Calculated properties

a-GeSe₂, one N2 molecule, at the TS, bottleneck of one cell, d(center–nearest atom) = 2.4 Å in the unperturbed host, guest–host d_min = 2.90 Å for N···Se | r²SCAN+rVV10 (remark: a learned potential made the glass; the top is approximate, as no saddle converged) | highest harmonic frequency from the guest-only partial Hessian: 2450 cm^-1 | 2nd highest harmonic normal-mode frequency of the gas species with the glass network fixed: 220 cm^-1 | 3rd highest harmonic vibrational wavenumber of the guest in the rigid glass: 170 cm^-1 | guest harm. vib. freq. (4th highest, glass fixed): 150 cm^-1 | guest harm. vib. freq. (5th highest, glass fixed): 120 cm^-1
a-SiOₓ (x = 1.5, Si₄₄O₆₆ model), one triplet O2 molecule, static geometry at the minimum-energy site of one simulation cell, centre 2.83 Å from the closest atom of the guest-free glass, closest contact O···O = 2.88 Å | r²SCAN+rVV10 (remark: the glass is a bond-switching model; the search can miss sites where the gas takes an electron or reacts) | highest harmonic frequency from the guest-only partial Hessian: 1630 cm^-1 | 2nd highest harmonic normal-mode frequency of the gas species with the glass network fixed: 140 cm^-1 | 3rd highest harmonic vibrational wavenumber of the guest in the rigid glass: 120 cm^-1 | guest harm. vib. freq. (4th highest, glass fixed): 100 cm^-1 | guest harm. vib. freq. (5th highest, glass fixed): 90 cm^-1 | guest harm. vib. freq. (6th highest, glass fixed): 50 cm^-1